Relaxed structures from a DFT study of an O vacancy near the interface of SiO2 on 4H-SiC(1-100)

They can include metastable forms and reference structures, such as a clean host or a free molecule. Learned potentials proposed many of the starting structures, and made any amorphous part.

A periodic cell (C80H4O68Si112, charge -2), relaxed in r2SCAN:
264
Lattice="12.3112 0 0 0 10.0772 0 -0.1149 0.7693 25.09" pbc="T T T"
Si 7.634 5.152 0.175
Si 4.541 5.27 0.173
C 7.771 7.057 0.203
C 1.501 7.173 0.237
C 4.617 7.183 0.151
H 3.046 10.018 0.17
Si 1.489 5.282 0.314
Si 10.759 5.132 0.351
C 10.753 7.024 0.371
C 6.087 4.565 1.041
Si 6.106 2.681 1.133
Si 3.039 2.771 1.116
C 9.162 4.528 1.12
Si 3.067 7.752 1.135
Si 6.175 7.761 1.058
Si -0.006 2.639 1.156
Si 9.194 2.684 1.224
C 0 4.526 1.17
C 3.046 4.666 1.177
Si 9.224 7.744 1.203
Si 12.291 7.749 1.188
C 3.054 9.62 1.193
C 6.178 9.644 1.155
C 9.201 9.64 1.178
C 12.244 9.627 1.191
Si 1.51 0.183 2.044
Si 4.602 0.192 2.024
C 1.541 2.076 2.018
C 4.562 2.091 1.993
Si 7.673 0.178 2.094
Si 10.733 0.174 2.101
C 7.639 2.075 2.059
C 10.753 2.069 2.063
C 6.159 7.105 2.846
Si 3.055 5.239 2.95
Si 6.121 5.206 2.876
Si 9.188 5.199 2.92
C 3.063 7.127 2.914
C 9.217 7.096 2.946
C 12.295 7.09 2.94
Si 12.292 5.189 2.953
Si 1.525 2.695 3.812
Si 4.579 2.699 3.796
Si 7.654 2.693 3.828
Si 10.751 2.689 3.833
C 1.521 4.585 3.835
C 4.596 4.589 3.798
C 7.652 4.582 3.797
C 10.736 4.578 3.812
Si 1.522 7.734 3.832
Si 4.613 7.741 3.787
Si 7.672 7.723 3.819
Si 10.757 7.718 3.847
C 1.51 9.623 3.815
C 4.604 9.629 3.797
C 7.673 9.611 3.842
C 10.744 9.608 3.85
Si -0.02 0.17 4.728
Si 3.057 0.173 4.702
Si 6.128 0.175 4.716
Si 9.209 0.167 4.739
C -0.015 2.068 4.692
C 3.055 2.069 4.685
C 6.113 2.07 4.686
C 9.202 2.065 4.693
Si 1.512 5.214 5.624
Si 4.597 5.217 5.589
Si 7.665 5.213 5.597
Si 10.743 5.21 5.609
C 1.517 7.108 5.603
C 4.607 7.112 5.561
C 7.672 7.105 5.585
C 10.754 7.101 5.609
Si -0.022 2.69 6.478
Si 3.05 2.695 6.468
Si 6.119 2.692 6.472
Si 9.207 2.689 6.474
C 3.061 4.585 6.486
C 6.125 4.58 6.468
C 9.208 4.58 6.482
C 12.276 4.58 6.498
Si -0.024 7.724 6.523
Si 3.066 7.73 6.487
Si 6.137 7.733 6.482
Si 9.213 7.726 6.506
C -0.021 9.613 6.492
C 3.054 9.618 6.469
C 6.13 9.622 6.479
C 9.214 9.614 6.497
C 1.518 2.064 7.341
C 4.576 2.072 7.338
C 7.664 2.067 7.327
C 10.75 2.065 7.33
Si 1.517 10.244 7.385
Si 7.673 10.25 7.38
Si 10.755 10.24 7.4
Si 4.586 10.253 7.37
C 6.145 7.108 8.241
Si 3.06 5.22 8.288
Si 6.129 5.214 8.256
Si 9.216 5.216 8.288
Si 12.267 5.21 8.308
C -0.029 7.099 8.294
C 3.068 7.109 8.254
C 9.217 7.104 8.268
Si 1.503 2.687 9.122
Si 4.574 2.701 9.119
Si 7.673 2.688 9.11
Si 10.741 2.695 9.11
C 1.506 4.576 9.147
C 7.664 4.582 9.115
Si 4.617 7.731 9.145
C 4.589 9.619 9.127
C 7.678 9.617 9.141
C 4.607 4.59 9.171
C 10.731 4.587 9.226
Si 1.517 7.722 9.188
Si 7.682 7.733 9.161
Si 10.748 7.706 9.238
C 1.518 9.61 9.151
C 10.756 9.593 9.163
C -0.039 2.038 9.938
C 6.108 2.07 9.922
C 9.224 2.052 9.935
C 3.032 2.065 10.006
Si 3.052 10.242 10.04
Si 9.225 10.249 10.045
Si 6.132 10.267 10.006
Si -0.024 10.213 10.073
Si 1.505 5.231 10.93
Si 7.656 5.222 10.891
C 1.547 7.105 10.931
C 4.658 7.123 10.919
C 7.678 7.121 10.934
Si 4.658 5.222 10.993
C 10.726 7.098 11.023
Si 10.73 5.225 11.106
Si 6.176 2.645 11.697
Si 9.166 2.615 11.736
Si 12.235 2.641 11.682
Si 3.031 2.733 11.77
C 9.11 4.498 11.826
C 3.053 4.609 11.776
Si 3.097 7.724 11.774
Si 6.165 7.811 11.815
C 3.053 9.619 11.826
C 9.239 9.632 11.823
C 6.127 9.666 11.759
C 0.001 4.522 11.878
C 6.209 4.546 11.868
Si 9.197 7.77 11.872
C -0.008 9.639 11.86
Si 0.003 7.673 12.086
C 7.665 2.028 12.464
C 10.727 2.04 12.587
C 1.45 2.128 12.629
C 4.576 2.107 12.579
Si 7.674 10.353 12.635
Si 1.515 10.288 12.711
Si 4.607 10.297 12.667
Si 10.769 10.263 12.736
O 8.67 4.697 13.239
O 3.342 6.992 13.238
O 6.341 7.509 13.44
Si 3.066 5.402 13.451
O 8.946 7.466 13.498
H 10.697 2.482 13.59
Si 7.072 4.38 13.613
Si 0.425 4.433 13.701
O 1.095 2.886 13.867
O 7.639 9.677 14.148
H 4.641 9.841 14.074
Si 4.744 2.974 14.162
O 1.642 5.366 14.215
O 4.17 4.536 14.268
Si 7.638 8.054 14.302
O 1.699 9.837 14.262
O 10.817 9.867 14.349
O 6.327 3.137 14.446
O 11.525 4.705 14.755
O 6.859 5.407 14.89
O 3.992 2.216 15.379
Si 1.726 9.033 15.646
O 2.801 7.815 15.713
Si 11.183 9.398 15.846
O 7.632 7.831 15.924
O 0.22 8.49 15.913
Si 11.23 4.563 16.331
Si 6.104 5.277 16.322
O 5.098 6.553 16.426
O 10.866 3.008 16.592
O 9.959 8.663 16.573
O 11.531 0.55 16.837
Si 4.041 2.975 16.808
O 5.328 3.935 16.842
Si 3.998 7.647 16.793
O 2.189 10.1 16.8
O 9.96 5.408 16.855
O 2.812 4.001 17.034
O 4.6 9.164 17.068
O 0.259 4.912 17.221
Si 8.513 8.345 17.199
O 7.283 5.263 17.413
Si 11.677 1.966 17.51
O 0.907 2.425 17.689
Si 3.531 10.255 17.697
O 4.04 1.713 17.85
Si 1.427 3.955 17.83
Si 8.758 5.522 17.944
O 7.802 9.63 17.962
O 3.27 7.22 18.192
O 8.716 7.129 18.302
O 11.087 2.059 19.005
O 8.975 4.363 19.101
O 3.222 9.702 19.204
O 1.761 4.319 19.372
Si 3.349 8.113 19.536
Si 8.043 10.216 19.48
O 9.616 9.816 19.634
O 7.918 1.805 19.748
O 4.819 7.84 20.148
Si 8.592 3.27 20.272
O 2.095 7.678 20.446
O 11.705 8.183 20.353
O 7.034 9.347 20.474
Si 11.293 2.156 20.596
Si 10.679 9.388 20.766
Si 1.203 4.351 20.881
O 9.906 2.81 21.112
O 0.195 3.1 21.085
O 0.418 5.768 21.058
Si 0.635 7.376 21.059
Si 6.123 8.101 21.06
O 11.534 10.722 21.142
O 6.942 6.703 21.224
O 7.79 4.21 21.372
O 2.455 4.158 21.931
O 9.665 8.972 21.945
Si 7.806 5.659 22.134
O 9.252 6.424 22.334
O 5.511 8.35 22.533
O 0.635 7.906 22.573
Si 9.382 7.883 23.068
O 2.949 8.96 23.113
Si 2.753 4.508 23.484
Si 4.486 8.923 23.619
O 4.104 5.419 23.744
O 7.321 5.466 23.688
Si 1.42 8.789 23.654
O 0.785 10.303 23.691
O 4.969 10.493 23.738
O 7.654 0.885 23.856
O 10.501 0.857 23.893
O 1.465 5.418 23.898
O 8.007 8.231 23.9
H 10.702 5.49 24.028
O 10.662 8.113 24.04
Si 11.991 1.028 24.57
Si 6.18 1.107 24.558
Si 9.076 1.191 24.605
O 2.869 3.256 24.551
O 5.97 2.718 24.736
O -0.087 2.648 24.759
O 9.085 2.814 24.808

A periodic cell (C80H4O68Si112, charge -2), relaxed in r2SCAN:
264
Lattice="12.3112 0 0 0 10.0772 0 -0.1149 0.7693 25.09" pbc="T T T"
C 4.606 7.179 0.148
Si 7.626 5.16 0.188
Si 4.522 5.261 0.169
C 7.765 7.058 0.196
C 1.489 7.173 0.231
H 3.027 10.022 0.169
Si 10.74 5.127 0.348
Si 1.47 5.282 0.32
C 10.746 7.021 0.367
C 6.068 4.562 1.032
Si 6.087 2.682 1.14
Si 3.017 2.772 1.123
C 9.148 4.528 1.121
Si 3.057 7.752 1.133
Si 6.169 7.759 1.055
Si 12.281 2.639 1.167
Si 9.178 2.688 1.236
C 12.291 4.521 1.168
C 3.028 4.662 1.17
Si 9.215 7.745 1.197
Si 12.28 7.748 1.189
C 3.037 9.621 1.192
C 6.163 9.643 1.155
C 9.188 9.641 1.176
C 12.227 9.625 1.19
Si 1.493 0.182 2.047
Si 4.586 0.191 2.025
C 1.517 2.076 2.034
C 4.54 2.09 2.003
Si 7.659 0.178 2.095
Si 10.718 0.172 2.104
C 7.622 2.076 2.074
C 10.732 2.067 2.08
C 6.156 7.107 2.843
Si 3.042 5.24 2.94
Si 6.119 5.212 2.859
Si 9.172 5.202 2.908
Si 12.285 5.192 2.946
C 3.06 7.124 2.91
C 9.217 7.094 2.941
C 12.293 7.088 2.938
Si 1.503 2.698 3.832
Si 4.559 2.699 3.805
Si 7.641 2.698 3.845
Si 10.729 2.693 3.847
C 1.511 4.584 3.833
C 4.587 4.589 3.795
C 7.64 4.582 3.793
C 10.726 4.58 3.814
Si 1.519 7.734 3.824
Si 4.608 7.743 3.778
Si 7.672 7.723 3.806
Si 10.755 7.72 3.836
C 1.497 9.621 3.819
C 4.592 9.628 3.799
C 7.667 9.611 3.843
C 10.735 9.606 3.853
Si 3.046 0.172 4.701
Si 6.119 0.175 4.709
Si 9.202 0.169 4.738
Si 12.276 0.171 4.727
C 3.032 2.066 4.704
C 6.095 2.066 4.694
C 9.187 2.064 4.724
C 12.267 2.067 4.717
Si 1.507 5.201 5.615
Si 4.592 5.213 5.582
Si 7.66 5.202 5.582
Si 10.741 5.211 5.602
C 1.521 7.1 5.603
C 4.607 7.108 5.562
C 7.68 7.099 5.581
C 10.757 7.099 5.605
Si 3.026 2.694 6.475
Si 6.115 2.693 6.462
Si 9.193 2.692 6.495
Si 12.27 2.694 6.491
C 3.056 4.58 6.491
C 6.121 4.577 6.463
C 9.205 4.578 6.48
C 12.27 4.579 6.5
Si -0.021 7.727 6.503
Si 3.067 7.728 6.479
Si 6.144 7.732 6.465
Si 9.218 7.73 6.49
C -0.028 9.613 6.5
C 3.048 9.616 6.479
C 6.132 9.619 6.477
C 9.215 9.616 6.505
C 4.574 2.065 7.337
C 1.484 2.06 7.373
C 7.649 2.063 7.365
C 10.737 2.069 7.406
Si 1.506 10.242 7.381
Si 4.588 10.245 7.353
Si 7.671 10.245 7.371
Si 10.752 10.246 7.4
Si 6.124 5.213 8.225
C 6.16 7.102 8.236
Si 3.067 5.212 8.27
Si 9.221 5.215 8.253
Si 12.265 5.21 8.276
C -0.023 7.099 8.294
C 3.073 7.103 8.268
C 9.229 7.104 8.271
Si 1.479 2.676 9.139
Si 4.587 2.694 9.09
Si 7.655 2.693 9.127
C 1.499 4.567 9.146
C 7.661 4.582 9.098
Si 4.637 7.722 9.127
Si 7.689 7.737 9.141
C 4.604 9.604 9.125
C 7.687 9.618 9.147
Si 10.747 2.692 9.194
C 4.613 4.579 9.167
C 10.731 4.581 9.207
Si 1.524 7.727 9.159
Si 10.75 7.732 9.193
C 1.51 9.609 9.17
C 10.766 9.617 9.187
C 3.045 2.034 9.926
C 6.101 2.057 9.971
C 9.187 2.063 10.03
Si 3.068 10.218 10.015
Si 6.137 10.252 9.997
Si 9.22 10.258 10.045
C -0.023 2.069 10.13
Si -0.014 10.231 10.109
Si 7.657 5.222 10.839
Si 1.498 5.213 10.903
C 1.549 7.101 10.945
C 4.687 7.102 10.918
C 7.696 7.12 10.937
Si 4.655 5.206 10.972
Si 10.718 5.227 11.001
C 10.726 7.119 11.014
Si 3.036 2.695 11.614
Si 6.058 2.67 11.713
Si 9.206 2.669 11.795
C 9.125 4.543 11.778
C 3.043 4.582 11.752
Si 3.141 7.696 11.764
Si 6.19 7.793 11.825
C 3.091 9.564 11.806
C 6.148 9.665 11.772
C 9.231 9.676 11.837
Si -0.021 2.75 11.933
C 6.214 4.543 11.86
C -0.042 4.644 11.91
Si -0.004 7.649 11.916
Si 9.191 7.799 11.866
C -0.005 9.566 11.935
C 4.509 2.089 12.613
C 7.598 2.105 12.634
C 1.604 2.045 12.654
C 10.732 2.067 12.726
Si 1.577 10.216 12.688
Si 4.605 10.272 12.661
Si 7.658 10.32 12.663
Si 10.767 10.268 12.779
O 8.707 4.933 13.158
O 3.355 6.946 13.232
Si 2.99 5.368 13.433
Si 7.159 4.439 13.508
Si 0.075 5.727 13.477
O 6.417 7.49 13.466
O 9.012 7.551 13.515
H 10.66 2.451 13.753
O 7.31 2.831 13.894
O 2.098 2.548 13.959
Si 3.742 2.793 14.123
O 1.534 5.415 14.134
H 4.656 9.825 14.073
O 1.75 9.747 14.242
O 7.641 9.721 14.192
Si 7.691 8.093 14.323
O 3.955 4.424 14.357
O 10.797 9.791 14.361
O 6.633 5.122 14.848
O 11.403 5.393 14.761
O 4.184 2.105 15.501
Si 1.773 9.034 15.677
O 2.805 7.774 15.751
O 7.703 7.824 15.928
Si 11.195 9.458 15.887
O 0.24 8.552 15.966
O 11.101 3.23 16.328
Si 11.385 4.836 16.281
Si 6.124 5.184 16.368
O 5.101 6.446 16.466
O 11.552 0.724 16.698
O 9.986 8.755 16.674
Si 4.006 7.561 16.83
O 2.276 10.124 16.783
Si 4.205 2.88 16.917
O 5.508 3.81 16.969
O 2.989 3.933 17.092
O 0.495 5.047 17.084
O 10.159 5.516 17.081
O 4.634 9.066 17.101
O 7.451 5.298 17.237
Si 8.52 8.383 17.244
Si 11.717 2.147 17.37
O 0.948 2.528 17.671
Si 3.596 10.187 17.734
Si 1.553 4.029 17.802
O 4.168 1.617 17.946
Si 8.822 5.568 17.992
O 7.755 9.655 17.96
O 3.263 7.136 18.212
O 8.685 7.171 18.349
O 11.023 2.211 18.829
O 8.903 4.387 19.121
O 3.205 9.625 19.207
O 1.822 4.422 19.345
Si 8.006 10.225 19.494
Si 3.343 8.039 19.558
O 9.58 9.817 19.608
O 7.877 1.812 19.76
O 4.827 7.79 20.132
Si 8.562 3.274 20.287
O 11.705 8.186 20.311
Si 11.288 2.193 20.436
O 2.089 7.622 20.459
O 7.01 9.338 20.475
Si 10.681 9.4 20.717
Si 1.209 4.378 20.842
O 11.556 0.676 20.949
O 0.208 3.11 20.918
O 9.919 2.803 21.038
O 0.376 5.764 21.041
Si 0.609 7.37 21.059
Si 6.112 8.079 21.07
O 6.936 6.686 21.215
O 7.793 4.2 21.407
O 2.418 4.159 21.926
O 9.712 8.995 21.932
Si 7.808 5.666 22.152
O 9.248 6.451 22.305
O 5.478 8.335 22.522
O 0.612 7.922 22.557
Si 9.389 7.905 23.059
O 2.931 8.962 23.107
Si 2.722 4.511 23.489
Si 4.468 8.92 23.624
O 4.074 5.422 23.731
O 7.316 5.475 23.689
Si 1.401 8.792 23.655
O 0.757 10.304 23.676
O 4.964 10.487 23.727
O 7.64 0.894 23.85
O 10.484 0.865 23.88
O 1.435 5.423 23.893
O 8.005 8.246 23.877
H 10.674 5.501 24.019
O 10.664 8.12 24.037
Si 11.97 1.027 24.573
Si 6.167 1.105 24.561
Si 9.062 1.194 24.609
O 2.839 3.256 24.552
O 5.952 2.715 24.744
O -0.107 2.646 24.768
O 9.069 2.815 24.819

A periodic cell (C80H4O68Si112, charge +2), relaxed in HSE06:
264
Lattice="12.3112 0 0 0 10.0772 0 -0.1149 0.7693 25.09" pbc="T T T"
Si 7.622 5.162 0.188
Si 4.525 5.28 0.187
C 7.762 7.067 0.208
C 4.604 7.191 0.168
H 3.028 10.025 0.187
Si 1.477 5.286 0.321
C 1.487 7.175 0.255
Si 10.745 5.141 0.367
C 10.739 7.033 0.385
Si 6.09 2.691 1.145
Si 3.023 2.784 1.131
C 9.147 4.539 1.145
C 6.073 4.576 1.063
Si 3.053 7.759 1.136
Si 6.163 7.77 1.059
Si 12.291 2.644 1.166
Si 9.179 2.694 1.239
C 12.298 4.531 1.187
C 3.031 4.675 1.198
Si 9.209 7.754 1.209
Si 12.278 7.755 1.193
C 3.037 9.627 1.212
C 12.23 9.633 1.212
C 6.162 9.653 1.174
C 9.185 9.65 1.199
Si 1.492 0.193 2.048
Si 4.587 0.202 2.025
C 1.523 2.085 2.043
C 4.545 2.1 2.014
Si 7.657 0.189 2.096
Si 10.717 0.183 2.103
C 7.624 2.085 2.079
C 10.739 2.078 2.084
Si 6.105 5.218 2.876
Si 9.173 5.211 2.92
C 3.046 7.138 2.932
C 6.142 7.116 2.865
Si 12.277 5.199 2.952
Si 3.037 5.251 2.953
C 9.201 7.106 2.964
C 12.279 7.099 2.958
Si 1.503 2.707 3.816
Si 4.561 2.711 3.795
Si 7.638 2.707 3.828
Si 10.734 2.704 3.834
C 4.578 4.602 3.813
C 7.636 4.595 3.812
C 10.721 4.591 3.827
Si 1.504 7.747 3.825
Si 7.656 7.736 3.813
Si 10.741 7.731 3.838
Si 4.596 7.754 3.781
C 1.49 9.635 3.834
C 4.585 9.641 3.813
C 1.502 4.596 3.854
C 7.657 9.624 3.858
C 10.727 9.62 3.866
Si 3.038 0.187 4.692
Si 6.111 0.19 4.705
Si 9.192 0.183 4.727
Si 12.27 0.186 4.721
C 3.034 2.082 4.702
C 6.097 2.083 4.7
C 9.188 2.079 4.711
C 12.272 2.083 4.723
Si 1.492 5.228 5.616
Si 4.578 5.231 5.577
Si 7.648 5.229 5.583
Si 10.728 5.225 5.596
C 1.498 7.122 5.62
C 4.587 7.127 5.582
C 7.657 7.12 5.602
C 10.738 7.116 5.623
Si 3.027 2.711 6.456
Si 6.101 2.709 6.456
Si 9.188 2.709 6.463
Si 12.26 2.708 6.485
C 3.04 4.601 6.497
C 6.108 4.596 6.469
C 9.196 4.599 6.489
C 12.255 4.598 6.517
Si 3.046 7.747 6.472
Si 9.197 7.745 6.483
Si 12.269 7.746 6.498
Si 6.121 7.752 6.467
C 3.033 9.633 6.482
C 6.112 9.639 6.487
C 9.195 9.63 6.506
C 12.265 9.634 6.51
C 4.556 2.086 7.339
C 7.651 2.084 7.336
Si 4.568 10.27 7.346
C 1.492 2.083 7.361
C 10.711 2.09 7.385
Si 1.498 10.268 7.36
Si 7.654 10.269 7.355
Si 10.725 10.268 7.381
Si 6.111 5.234 8.22
C 6.132 7.127 8.247
Si 3.041 5.226 8.269
Si 9.205 5.229 8.26
Si 12.251 5.22 8.293
C 3.053 7.12 8.279
C 9.2 7.119 8.282
C 12.265 7.119 8.31
Si 1.482 2.704 9.114
Si 4.543 2.716 9.083
Si 7.65 2.717 9.078
Si 10.691 2.719 9.149
C 7.65 4.603 9.091
Si 1.515 7.75 9.128
Si 4.611 7.755 9.128
Si 7.661 7.76 9.139
C 4.568 9.637 9.125
C 7.662 9.64 9.139
C 1.486 4.597 9.165
C 4.595 4.605 9.16
Si 10.715 7.748 9.162
C 1.493 9.629 9.159
C 10.723 9.627 9.183
C 10.716 4.613 9.252
C 6.098 2.075 9.891
C 3.009 2.076 10.005
C 9.142 2.086 10.046
C 12.24 2.067 9.982
Si -0.046 10.275 10.017
Si 3.04 10.258 10.019
Si 6.111 10.268 9.972
Si 9.18 10.282 10.044
Si 7.663 5.263 10.814
Si 1.489 5.205 10.938
Si 4.636 5.258 10.933
C 4.655 7.149 10.915
C 7.685 7.151 10.931
C 1.523 7.116 10.988
Si 10.744 5.225 11.092
C 10.717 7.135 11.078
Si -0.018 7.888 11.547
Si 6.067 2.719 11.572
Si 2.998 2.743 11.746
Si 12.213 2.661 11.719
C 6.12 9.684 11.748
Si 9.146 2.704 11.823
C 3.061 4.619 11.762
C 6.204 4.6 11.808
C 9.105 4.571 11.808
Si 3.133 7.744 11.8
Si 6.172 7.815 11.818
C 3.042 9.627 11.813
C 9.18 9.718 11.848
C -0.001 4.545 11.919
Si 9.143 7.84 11.898
C -0.031 9.658 11.895
C 4.57 2.104 12.515
Si 4.591 10.293 12.637
C 1.434 2.13 12.656
C 10.693 2.079 12.659
C 7.463 2.155 12.671
Si 1.547 10.293 12.744
Si 7.592 10.337 12.686
Si 10.715 10.299 12.791
O 8.678 4.847 13.186
O 3.391 6.969 13.234
Si 3.142 5.372 13.44
O 6.389 7.497 13.445
Si 7.088 4.606 13.487
O 8.953 7.558 13.519
H 10.738 2.494 13.674
Si 0.469 4.411 13.758
O 1.119 2.867 13.881
O 6.843 2.918 13.89
Si 4.859 2.918 14.065
H 4.634 9.888 14.055
O 4.301 4.453 14.186
O 1.717 5.347 14.193
O 1.721 9.738 14.24
O 7.574 9.728 14.193
O 10.822 9.836 14.348
Si 7.64 8.098 14.359
O 11.59 4.75 14.788
O 6.715 5.212 14.896
O 4.397 2.155 15.368
O 2.798 7.746 15.733
Si 1.749 8.983 15.676
O 7.645 7.826 15.944
O 0.221 8.459 15.859
Si 11.198 9.392 15.879
Si 11.344 4.556 16.395
Si 6.132 5.249 16.422
O 5.087 6.473 16.445
O 10.981 2.995 16.563
O 9.948 8.679 16.554
O 11.6 0.549 16.803
Si 4.195 2.881 16.837
Si 3.989 7.577 16.837
O 2.245 10.077 16.764
O 5.462 3.859 16.899
O 10.095 5.404 16.94
O 2.91 3.839 16.965
O 4.618 9.079 17.047
O 0.421 4.863 17.194
O 7.416 5.288 17.331
Si 8.531 8.349 17.256
Si 11.737 1.947 17.533
O 0.971 2.373 17.727
Si 3.575 10.173 17.705
O 4.146 1.607 17.818
Si 1.551 3.879 17.845
Si 8.853 5.513 17.992
O 7.811 9.623 17.986
O 3.272 7.165 18.223
O 8.77 7.121 18.313
O 11.092 2.027 18.987
O 8.978 4.346 19.117
O 3.233 9.648 19.19
O 1.898 4.281 19.361
Si 8.054 10.207 19.527
Si 3.363 8.068 19.575
O 9.62 9.781 19.647
O 7.938 1.794 19.778
O 4.844 7.812 20.143
Si 8.61 3.257 20.311
O 11.717 8.166 20.368
O 2.107 7.678 20.473
O 7.035 9.332 20.487
Si 11.322 2.142 20.585
Si 10.692 9.37 20.785
Si 1.264 4.33 20.86
O 0.246 3.083 21.003
O 0.468 5.742 21.001
O 9.949 2.813 21.104
Si 0.644 7.353 21.071
Si 6.127 8.088 21.086
O 11.545 10.711 21.13
O 6.944 6.695 21.255
O 7.816 4.207 21.395
O 2.47 4.147 21.951
O 9.681 8.966 21.966
Si 7.809 5.653 22.165
O 9.246 6.424 22.371
O 5.486 8.357 22.537
O 0.639 7.868 22.589
Si 9.378 7.886 23.09
O 2.931 8.97 23.14
Si 2.751 4.505 23.504
Si 4.469 8.934 23.626
O 7.317 5.46 23.714
Si 1.402 8.783 23.659
O 0.753 10.287 23.707
O 4.094 5.419 23.774
O 4.958 10.496 23.76
O 7.639 0.898 23.882
O 10.484 0.865 23.919
O 1.46 5.408 23.919
O 8.005 8.236 23.93
H 10.681 5.491 24.048
O 10.65 8.112 24.073
Si 11.974 1.028 24.581
Si 6.165 1.119 24.568
Si 9.061 1.205 24.62
O 2.859 3.261 24.581
O -0.097 2.644 24.785
O 5.952 2.725 24.763
O 9.072 2.824 24.834
